Computed values

At the PBEsol+DMFT level, wolframite-type NiMoO4 (P2/c, monoclinic) (ε_biax = -3% in the (001) plane, all other strains zero) shows a maximum dynamically screened moment of a d shell in the paramagnetic state of 1.796 μ_B and a largest instantaneous d-electron local moment of 1.860 μ_B. According to PBEsol+DMFT, rhombohedral Cu1 Mn1 S2 (R-3m, rhombohedral) (in the MnPdS2 lattice) has a maximum dynamically screened moment of a d shell in the paramagnetic state of 1.931 μ_B and a largest instantaneous d-electron local moment of 2.460 μ_B. At the PBEsol+DMFT level, monoclinic C1 Cr2 Sc2 Si2 (C2/m, monoclinic) (at a pressure of 16 GPa) shows a maximum dynamically screened moment of a d shell in the paramagnetic state of 0.131 μ_B, a largest instantaneous d-electron local moment of 1.859 μ_B and a quasiparticle mass renormalisation of 1.139. At the PBEsol+DMFT level, trigonal Co3 Ga2 Mn1 (P-3m1, trigonal) (+2.4% [1-100] uniaxial strain) shows a maximum dynamically screened moment of a d shell in the paramagnetic state of 3.383 μ_B and a largest instantaneous d-electron local moment of 3.575 μ_B. At the PBEsol+DMFT level, orthorhombic Co2 Mn1 Zn3 (Cmmm, orthorhombic) (+1% (001) biaxial strain) shows a maximum dynamically screened moment of a d shell in the paramagnetic state of 3.138 μ_B and a largest instantaneous d-electron local moment of 3.337 μ_B. At the PBEsol+DMFT level, tetragonal Au6 Cu1 V1 (P4/mmm, tetragonal) shows a maximum dynamically screened moment of a d shell in the paramagnetic state of 3.239 μ_B and a largest instantaneous d-electron local moment of 3.416 μ_B. At the PBEsol+DMFT level, CoCu5 (P4/mmm) shows a maximum dynamically screened moment of a d shell in the paramagnetic state of 1.068 μ_B, a largest instantaneous d-electron local moment of 1.624 μ_B and a quasiparticle mass renormalisation of 2.688. At the PBEsol+DMFT level, MoIr2Co (Cmcm) (+0.75% biaxial strain in the (001) plane) shows a maximum dynamically screened moment of a d shell in the paramagnetic state of 0.313 μ_B, a largest instantaneous d-electron local moment of 1.760 μ_B and a quasiparticle mass renormalisation of 1.259. At the PBEsol+DMFT level, tetragonal Nb8 Rh1 (I4/mmm, tetragonal) shows a maximum dynamically screened moment of a d shell in the paramagnetic state of 0.079 μ_B, a largest instantaneous d-electron local moment of 1.742 μ_B and a quasiparticle mass renormalisation of 1.107. According to PBEsol+DMFT, FeSbO4 (I41md) (+2.4% biaxial strain in the (001) plane, other dimensions held) has a maximum dynamically screened moment of a d shell in the paramagnetic state of 4.729 μ_B and a largest instantaneous d-electron local moment of 4.754 μ_B. According to PBEsol+DMFT, ReNiSn (P-43m) (at 20 GPa) has a maximum dynamically screened moment of a d shell in the paramagnetic state of 0.047 μ_B, a largest instantaneous d-electron local moment of 1.007 μ_B and a quasiparticle mass renormalisation of 1.065. At the PBEsol+DMFT level, trigonal Cu5 Mg1 S5 Se1 (P3m1, trigonal) (-1.5% (0001) biaxial strain) shows a maximum dynamically screened moment of a d shell in the paramagnetic state of 0.038 μ_B, a largest instantaneous d-electron local moment of 0.569 μ_B and a quasiparticle mass renormalisation of 1.037.